- monoclinic ZrO₂, Os at the Zr position (OsZr), charge -3, spin 1/2, about C1 symmetry, nucleus: Zr with 7 O at 2.05 to 2.36 Å, 3.65 Å from the atom with the most spin: r²SCAN on HSE06 geometries (remark: hardly checked against measurements for such a metal; this charge is never the stable one; the isotropic part lacks core polarization; in a test radical the isotropic part was over 25% off the all-electron value) axial ⁹¹Zr hyperfine coupling b (A∥ = a + 2b) -0.69 MHz